Compound	Functional	Interatomic distance R(O-H) of the newly created bond in the second product [Å]	Mayer bond order between the newly bonded O and H atoms in the second product	Hirshfeld charge on O in the second product [e]
the gas-phase abstraction B(CH3)3 + O → B(CH2)(CH3)2 + OH	ωB97X-D3(BJ)	0.98	0.99	-0.17